DFT results

| Crystal | Case | Method | Remark | Change in the ferromagnetic slab's spin moment on coating [μB per molecule] |
|---|---|---|---|---|
| unmodified cobalt (0001) | ordered monolayer of the carboxylic acid C13H26O2 (R-COOH → RCOO* + ½ H2, R = dodecyl), packing density 3.81 molecules/nm², 1 per supercell | rev-vdW-DF2 | not checked against measurements; uncertain by about 0.2 μB | 0.0 |